{"formula": "YSc2InN4 (yttrium scandium indium nitride)", "sg": "Pmmm", "xc": "HSE06 hybrid DFT", "formation energy [eV/atom]": -1.4}
{"formula": "ordered Hf0.5Ti0.5Ge", "sg": "R-3m", "xc": "HSE06 hybrid DFT", "formation energy [eV/atom]": -0.6}
{"formula": "W2SiC", "sg": "Imm2", "xc": "HSE06 hybrid DFT", "formation energy [eV/atom]": 0.3}
{"formula": "SrAuCuSi2 (strontium gold copper silicide)", "sg": "I-4m2", "xc": "TM", "formation energy [eV/atom]": -0.4}
{"formula": "Ti2Pd2GeSi", "sg": "R3m", "xc": "WC", "formation energy [eV/atom]": -0.7}
{"formula": "Ti-Cu compound Ti3Cu", "sg": "Pm-3n", "xc": "MS2", "remark": "doubtful: it includes the strain energy of another functional's geometry", "formation energy [eV/atom]": 0.0}
{"formula": "HfZrSi4C6", "sg": "Cm", "xc": "HSE06 hybrid DFT", "formation energy [eV/atom]": -0.1}
{"formula": "Nb4CN3", "sg": "P-3m1", "xc": "r²SCAN-L", "formation energy [eV/atom]": -1.1}
{"formula": "NaMg2AlSe4 (sodium magnesium aluminum selenide)", "sg": "I-42m", "xc": "DFT (PBEsol)", "formation energy [eV/atom]": -1.1}
{"formula": "La-Al-Cd compound La2AlCd", "sg": "P4/mmm", "xc": "DFT (PBEsol)", "formation energy [eV/atom]": -0.3}
{"formula": "Fe4HfSi3 (iron hafnium silicide)", "sg": "P4/mmm", "xc": "HSE06 hybrid DFT", "formation energy [eV/atom]": 0.0}
{"formula": "Cr3Co4Ge2 (chromium cobalt germanide)", "sg": "P-3m1", "xc": "HSE06 hybrid DFT", "remark": "doubtful: the cell isn't fully relaxed", "formation energy [eV/atom]": 0.2}